First-principles data

At the PBEsol level, the point defect F_O in Ti6NO (R-3) (substituted fraction x = 1/4) shows a D(E) averaged from about 0.4 eV below to about 0.4 eV above E_F of 0.727 states/eV per atom. According to r2SCAN, the point defect Cr_Ni in infinite-layer LaNiO2 (substituted fraction x = 1/8) has a D(E) averaged from about 0.4 eV below to about 0.4 eV above E_F of 0.088 states/eV per atom, a spin polarization around the Fermi energy of -36.72 % and a cell spin magnetic moment of 2.344 μ_B. At the PBEsol level, Hf2Co2Pt2ZnAl (P-4m2) shows a D(E) averaged from about 0.4 eV below to about 0.4 eV above E_F of 0.603 states/eV per atom, a spin polarization around the Fermi energy of -10.69 % and a largest local spin magnetic moment μ_spin of 1.013 μ_B. At the rMS-RPBEl level, the point defect Se_S (site 3 of 4) in PtSTe (Pm) (substituted fraction x = 1/16) shows a D(E) averaged from about 0.4 eV below to about 0.4 eV above E_F of 0.327 states/eV per atom. According to PBEsol, Bi substituting for Cu in SrCu2O3 (Cmmm) (1 in 12) has a D(E) averaged from about 0.4 eV below to about 0.4 eV above E_F of 0.296 states/eV per atom. At the HSE12s level, NbWMo2Se8 (Cm) shows a D(E) averaged from about 0.4 eV below to about 0.4 eV above E_F of 0.247 states/eV per atom. According to mBEEF, Ti2Pd3 (C2/m) has a D(E) averaged from about 0.4 eV below to about 0.4 eV above E_F of 0.725 states/eV per atom. At the BEEF-vdW level, Cs2AgPbCl6 (I4/mmm) shows a D(E) averaged from about 0.4 eV below to about 0.4 eV above E_F of 0.163 states/eV per atom. According to SCAN, VWB4 (Pmmm) has a D(E) averaged from about 0.4 eV below to about 0.4 eV above E_F of 0.435 states/eV per atom. At the PBEsol level, the point defect Ni_Cu in cupric chromite (I4_1/amd) (substituted fraction x = 1/4) shows a D(E) averaged from about 0.4 eV below to about 0.4 eV above E_F of 0.696 states/eV per atom, a spin polarization around the Fermi energy of 57.39 %, a cell spin magnetic moment of 21.93 μ_B and a largest local spin magnetic moment μ_spin of 2.321 μ_B. According to MS1, PtAl8 (I4/mmm) has a D(E) averaged from about 0.4 eV below to about 0.4 eV above E_F of 0.374 states/eV per atom. According to PBEsol, AgCuAl2 (P3m1) has a D(E) averaged from about 0.4 eV below to about 0.4 eV above E_F of 0.300 states/eV per atom. According to MVS, the point defect Sc_Nb (6-fold site) in Nb3Si2 (P4/mbm) (substituted fraction x = 1/18) has a D(E) averaged from about 0.4 eV below to about 0.4 eV above E_F of 0.496 states/eV per atom. At the TM level, HfNbTi2O8 (Immm) shows a D(E) averaged from about 0.4 eV below to about 0.4 eV above E_F of 0.368 states/eV per atom, a spin polarization around the Fermi energy of 44.75 % and a largest local spin magnetic moment μ_spin of 0.311 μ_B. According to PBEsol, Sn substituting for Al (14-fold site) in LuMn4Al8 (C2/m) (1 in 16) has a D(E) averaged from about 0.4 eV below to about 0.4 eV above E_F of 0.677 states/eV per atom. At the PBEsol level, S substituting for O (4-fold site) in Mn2Sb2O7 (Fd-3m) (1 in 28) (remark: not the ground state; doubtful: the moment doesn't fit the electron count, so bands are partly filled on this k-mesh) shows a D(E) averaged from about 0.4 eV below to about 0.4 eV above E_F of 0.143 states/eV per atom, a spin polarization around the Fermi energy of 86.41 %, a cell spin magnetic moment of 39.67 μ_B and a largest local spin magnetic moment μ_spin of 4.343 μ_B.